| Crystal | Theory | Remark | C-Si distance in the transition state (breaking bond) [Å] | Magnitude of the transition state's imaginary frequency (rigid slab) [cm-1] | Net Bader charge on the adsorbate in the transition state [e] | Zero-point correction to the forward barrier [eV] |
|---|---|---|---|---|---|---|
| the reaction SiClCH3* → CH3* + SiCl* on Si-terminated TaSi2(10-12) | rev-vdW-DF2 | a lower path, on which other bonds change too, may exist | 2.29 | 288 | -0.48 | -0.05 |